DFT results

MgSc4Ag5 (P4/mmm), (101) surface, 9.8 Å film by DFT (r2SCAN) → work function 3.58 eV
Cd4STe3 (Pmm2), Sb(Cd) defect (next to 4 Te), 1 in 16 by r²SCAN+D3(BJ) (remark: doubtful: the moment doesn't fit the electron count, so bands are partly filled on this k-mesh) → calculated widest gap near the Fermi level 0.713 eV, calculated gap between filled and empty levels 0.000 eV
MgNbRuNi (F-43m) by PET-OMat-S (machine-learned potential) → volume 14.9 Å³/atom
In2Se5 (P1), Bi(Se) defect (site 4 of 5), 1 in 20 by OFR2 (remark: doubtful: it includes the strain energy of another functional's geometry) → substitution energy 0.75 eV
(101) ZrNi2Ge3 surface (I4/mmm), 7.7 Å film by hybrid DFT (HSE06) → calculated band gap 0.00 eV
kutnahorite (CaMnC2O6), Bi(Ca) defect, 1 in 4 by mBEEF → net spin moment of the cell 21 μB, largest spin moment on one atom 4.607 μB
Mg2CdHgSe4 (Cm) by hybrid DFT (HSE06) → calculated smallest direct gap 1.836 eV, hole mass (harmonic mean over directions) 0.385 m_e
In6PAsSb4 (P1), Te(Sb) defect (site 3 of 4), 1 in 8 by DFT (r2SCAN) (remark: doubtful) → substitution energy 0.02 eV
GaAl2As2Sb (P1), V(Al)⁰ defect (site 3 of 4), 48-atom cell, from the pure elements by hybrid DFT (HSE06) (remark: doubtful: it includes the strain energy of another functional's geometry) → formation energy 4.17 eV
RbMg2Hg2As3 (Pmmm) by DFT (r2SCAN) → volume 26.5 Å³/atom
(101) V4WRu surface (P4/mmm), 11.3 Å film by hybrid DFT (HSE06) → work function 3.87 eV
Al2Ga3NP4 (C2) by r²SCAN+D4 (remark: doubtful: it includes the strain energy of another functional's geometry) → energy of mixing from Al5NP4 and Ga5NP4 in the I-4 structure -15.93 meV/atom
Ta2FeB2 (P4/mbm), C substituting for B, 1 in 12 by PBEsol+DMFT → largest lasting moment of a d shell in the paramagnet 1.714 μB, largest instantaneous moment of a d shell 2.199 μB
(110) In2Sn surface (C2/m), 8.4 Å film by DFT (LDA) → density of states within about 0.2 eV of the Fermi level 0.432 states/eV per atom
Y2Ni2Te (P-6m2), Ni(i)⁰ defect, 35-atom cell by HISS → density of states within about 0.4 eV of the Fermi level 0.564 states/eV per atom
SiP2O7 (P21/c), neutral O vacancy (site 2 of 4), 40-atom cell, from the pure elements by MACE-MPA-0+D3(BJ) (machine-learned potential) → formation energy 4.83 eV
Zr2Zn3 (P4/mbm) by DFT-PBEsol → formation energy -0.29 eV/atom
MgCd2Te3 (Cc), Ag(Cd) defect (site 2 of 2), 1 in 12 by N12 → calculated widest gap near the Fermi level 1.103 eV, calculated gap between filled and empty levels 0.000 eV
(010) TiPdSi surface (Pnma), 3.7 Å film by DFT (r2SCAN) → mean distance to the nearest neighbour 2.480 Å, distance between the film's outermost nuclei 2.592 Å, shortest distance between two atoms 2.442 Å
CoCu6Al (Pmmm), Ni(Co) defect, 1 in 4 by BEEF-vdW → density of states within about 0.4 eV of the Fermi level 0.467 states/eV per atom, spin polarisation near the Fermi level -8.50 %, net spin moment of the cell 1.23 μB, largest spin moment on one atom 1.369 μB
(110) ZnHfN2 surface (I-42d), 9.9 Å film by DFT (r2SCAN) → calculated smallest direct gap 1.690 eV
PbGeI4 (C2/m), free-standing 2D crystal, 3 layers by r²SCAN+rVV10 → mean distance to the nearest neighbour 3.060 Å, height between the outermost atoms 17.68 Å, mean spacing of the layers 6.984 Å
(001) CaSn2Te3 surface (Immm), 13.4 Å film by hybrid DFT (HSE06) → surface energy 0.38 J/m2
Sb2SSeTe (P21/m) by rev-vdW-DF2 → density of states within about 0.4 eV of the Fermi level 0.068 states/eV per atom
TiVO4 (C2221), (110) surface, 4.6 Å film by DFT (r2SCAN) → mean distance to the nearest neighbour 1.795 Å, distance between the film's outermost nuclei 3.880 Å, shortest distance between two atoms 1.759 Å
(10-10) VRu3 surface (P6_3/mmc), 9.3 Å film by hybrid DFT (HSE06) → density of states within about 0.2 eV of the Fermi level 0.757 states/eV per atom
Al5Se8, thin film exposing the (001) face, about 10 Å thick, with S for the outermost Se by DFT-PBEsol → mean distance to the nearest neighbour 2.422 Å, height between the outermost atoms 7.894 Å, distance from a replaced site to the nearest atom of the rest of the film 2.364 Å
Rb2Cu2STe (Amm2), Cu(Te)⁰ defect, 36-atom cell, from the pure elements by DFT (r2SCAN) → formation energy 4.26 eV
(100) BaPd2InAl surface (P4/nmm), 4.6 Å film by mBEEF → calculated band gap 0.00 eV
(100) NbW2 surface (Cmmm), 8.0 Å film by PET-OMAD-S (machine-learned potential) → surface energy 3.70 J/m2
(101) Nb2Rh surface (I4/mcm), 10.0 Å film by HISS (remark: doubtful: it includes the strain energy of another functional's geometry) → surface energy 2.68 J/m2
(010) Sc3BiS6 surface (P2_1/m), 3.8 Å film by r²SCAN+rVV10 → surface energy 0.53 J/m2